formula  symmetry  case  theory  remark  result  expt.
trigonal MoTaN2  P3m1, trigonal  neutral Mo_Ta (site 2 of 2), 32-atom supercell, referenced to the pure elements  vdW-DF-C09  doubtful: it includes the strain energy of another functional's geometry  formation energy 0.75 eV  -
rhombohedral Bi2SSeTe  R3m, rhombohedral  nanosheet, layer number N = 1  PBE+D3(BJ)  doubtful  electron affinity 4.90 eV  -
α-PbO  -  nanosheet, layer number N = 1  PBE0@PBE  -  computed band gap 4.34 eV  bulk PbO (α-PbO litharge, tetragonal, P4/nmm): band gap = 1.92 eV
hexagonal ordered Ta0.5Nb0.5P  P-6m2, hexagonal  Mo_Ta, 1 out of 9  PBE  -  density of states within about 0.4 eV of the Fermi level 0.228 states/eV per atom  -